Calculated properties

Formula	Symmetry	Case	Method	Calculated E_gap [eV]
LuTe	P63/mmc, hexagonal	-	rVV10	0.00
L10 FeNi	-	(110) slab, 7.0 Å thin film	PBEsol	0.00